* IrRu5 (space group No. 189): hybrid DFT (HSE06) (remark: doubtful) density of states within about 0.2 eV of the Fermi level 0.631 states/eV per atom
* NbSi2 (space group Cmcm): DFT (LDA) density of states within about 0.2 eV of the Fermi level 0.414 states/eV per atom
* Ag4CuAl5 (space group P-6m2): MS-PBEl density of states within about 0.2 eV of the Fermi level 0.239 states/eV per atom
* BaIn3Mg (space group No. 119): M06-SX density of states within about 0.2 eV of the Fermi level 0.231 states/eV per atom
* BaAu2Sn2 (space group I4/mmm), +4.5% shear strain between [110] and [001]: SCAN density of states within about 0.2 eV of the Fermi level 0.429 states/eV per atom
* LaPtSb (space group No. 156): rev-vdW-DF2 density of states within about 0.2 eV of the Fermi level 0.411 states/eV per atom, mean Fermi velocity 3.796 10⁵ m/s
* CuGeLa (space group No. 187): DFT (LDA) density of states within about 0.2 eV of the Fermi level 0.628 states/eV per atom, mean Fermi velocity 2.792 10⁵ m/s
* YNiB2 (space group Amm2), at 4 GPa: r²SCAN+rVV10+SOC density of states within about 0.2 eV of the Fermi level 0.582 states/eV per atom, mean Fermi velocity 2.818 10⁵ m/s
* NbRuSi (space group No. 129), same cell size and shape as NbCoSi: rMS-RPBEl density of states within about 0.2 eV of the Fermi level 0.676 states/eV per atom
* AlAu2LaZn (space group No. 119): MS-B86bl density of states within about 0.2 eV of the Fermi level 0.648 states/eV per atom
* LuNi4Au (space group F-43m), on the lattice of HfNi4Au: DFT (LDA) density of states within about 0.2 eV of the Fermi level 0.974 states/eV per atom
* RhRuTi2 (space group No. 225): SCAN density of states within about 0.2 eV of the Fermi level 0.880 states/eV per atom, mean Fermi velocity 3.450 10⁵ m/s
* ZnLaRu2Ge2 (space group P4mm): DFT-PBEsol density of states within about 0.2 eV of the Fermi level 0.426 states/eV per atom, shear modulus (Hill average) 21.21 GPa, Young's modulus (Hill average) 59.31 GPa, elastic constant C11 197.8 GPa, elastic constant C12 73.93 GPa, elastic constant C13 56.84 GPa
* GaInPSb (space group No. 156), (0001) plane strained biaxially by -3%, remaining dimensions unchanged: DFT (LDA) density of states within about 0.2 eV of the Fermi level 0.199 states/eV per atom, mean Fermi velocity 3.822 10⁵ m/s
* VSi2 (space group Cmcm), on the lattice of TiSi2: hybrid DFT (HSE06) density of states within about 0.2 eV of the Fermi level 0.304 states/eV per atom
* ordered PdIn0.5Al0.5 (space group No. 123): WC+SOC density of states within about 0.2 eV of the Fermi level 0.330 states/eV per atom, mean Fermi velocity 8.558 10⁵ m/s
* AlAs3In2 (space group No. 164): DFT (r2SCAN) (remark: doubtful) density of states within about 0.2 eV of the Fermi level 0.456 states/eV per atom
* Ba3Si5 (space group No. 189), same cell size and shape as Sr3Si5: r²SCAN+D3(BJ) density of states within about 0.2 eV of the Fermi level 0.324 states/eV per atom
* Ba2HfO6Sc (space group No. 225): hybrid DFT (HSE06) density of states within about 0.2 eV of the Fermi level 0.515 states/eV per atom
* AlN2Nb (space group No. 156): HISS+SOC density of states within about 0.2 eV of the Fermi level 0.372 states/eV per atom, mean Fermi velocity 3.094 10⁵ m/s
* Ba2CuIr (space group No. 160), pressure: 2 GPa: DFT (r2SCAN) density of states within about 0.2 eV of the Fermi level 0.411 states/eV per atom
* Br3ClGe2Sc4 (space group No. 8): rVV10 density of states within about 0.2 eV of the Fermi level 0.191 states/eV per atom
* PdSiY2 (space group No. 38): WC (remark: doubtful: the cell isn't fully relaxed) density of states within about 0.2 eV of the Fermi level 1.099 states/eV per atom, mean Fermi velocity 2.277 10⁵ m/s
* B2Ru3Sc (space group No. 191), same cell size and shape as LuRu3B2: DFT (r2SCAN) density of states within about 0.2 eV of the Fermi level 0.618 states/eV per atom, Drude plasma energy (mean over directions) 4.447 eV, Drude plasma energy (in the basal plane) 3.741 eV, Drude plasma energy (along c) 5.597 eV, resistivity times mean free path, ρλ (mean over directions) 11.32 10⁻¹⁶ Ω m², resistivity times mean free path, ρλ (in the basal plane) 13.56 10⁻¹⁶ Ω m²
* Al5Ti3 (space group No. 42): AM05 density of states within about 0.2 eV of the Fermi level 0.935 states/eV per atom
* Ga3Al2N4P (space group R3m), +0.5% biaxial strain in the (10-10) plane: DFT-PBEsol density of states within about 0.2 eV of the Fermi level 0.068 states/eV per atom, energy relative to the unstrained cell 0.636 meV/atom, mean in-plane stress, positive in tension 1.621 GPa
* ZnZr5 (space group No. 189), +0.75% shear deformation between [1-100] and [11-20]: DFT (LDA) density of states within about 0.2 eV of the Fermi level 1.016 states/eV per atom
* Pt2Rh (space group I4/mmm): SCAN+rVV10 density of states within about 0.2 eV of the Fermi level 1.707 states/eV per atom, mean Fermi velocity 4.075 10⁵ m/s
* Al2Cu2Hf2NiRh (space group No. 115): r²SCAN+rVV10 density of states within about 0.2 eV of the Fermi level 0.530 states/eV per atom
* Se4Sn3Te2 (space group No. 156): r²SCAN+D3(BJ) density of states within about 0.2 eV of the Fermi level 0.159 states/eV per atom
* AuInY (space group No. 189), same cell size and shape as YPdIn: DFT-PBEsol (remark: doubtful) density of states within about 0.2 eV of the Fermi level 0.323 states/eV per atom
* Ir7Os (space group No. 225): hybrid DFT (HSE06) density of states within about 0.2 eV of the Fermi level 0.715 states/eV per atom